Simulation summary

Zn₄SeS₃ (P4̄3m), point defect Ge_Se, ordered phase of the alloy; HSE (remark: this charge state isn't settled); distance between Ge and its nearest neighbor Zn in the -1 charge state 2.37 angstrom; off-center distance of the Ge dopant, charge state -1 0.01 angstrom; distance between Ge and its nearest neighbor Zn in the -2 charge state 2.31 angstrom; off-center distance of the Ge dopant, charge state -2 0.01 angstrom